First-principles data

crystal  system  functional  remark  result
dissociative ionization of gaseous SbH2Br into SbHBr + H⁺ + 2 e⁻ by electron impact  -  r2SCAN-D4//ωB97X-D3(BJ)  not checked against measurements  thermochemical threshold energy at 0 K 16.21 eV
5-layer WSe2 with AbA CaC AcA CbC BcB stacking  bottom-up stacking notation, uppercase anions  r2SCAN+rVV10  not checked against measurements  valence band maximum relative to the vacuum above (at Γ) -5.096 eV; share of the valence band maximum on layer 1 from the bottom 4 %; share of the valence band maximum on layer 2 from the bottom 18 %; share of the valence band maximum on layer 3 from the bottom 34 %; share of the valence band maximum on layer 4 from the bottom 35 %; share of the valence band maximum on layer 5 from the bottom 10 %